Simulation summary

With HSE06-D3(BJ)//r2SCAN+rVV10, we obtain for the etch step (*NH)2(*O)SiF + HF(g) + NH3(g) → (*NH)2SiF2 + *OH + NH3(g) (HF breaking the Si-O back bond, with NH3 as the proton's relay) on amorphous Si2N2O with 1.7 NH2, 3.4 OH and 3.4 NH per nm² (at the Si that starts bonded to F at 1.59, O at 1.64, N at 1.69 and N at 1.71 Å, whose 1.64 Å bond breaks, 1.18 nm² cell) (remark: not checked against measurements; a proton is already shared or passed in the adsorbed state; one patch of a glass that a learned potential made; one site of one small amorphous model; the surface is metastable, as it has a lower form) a co-adsorption energy of the two reactant molecules (negative if bound) of -1.54 eV.